Calculated properties

- wurtzite ZnO (space group P63mc), K on Zn's site, charge 0, spin 1/2, about Cs symmetry, nucleus: Zn with 4 O at 1.95 to 1.98 Å, 3.32 Å from the atom with the most spin: HSE06 (remark: the isotropic part lacks core polarization) a_iso(⁶⁷Zn) -2.33 MHz, b(⁶⁷Zn) (hyperfine convention A∥ = a + 2b) 0.09 MHz